First-principles data

crystal; functional; bulk modulus B [GPa]
O3-NaScO2; r²SCAN; 116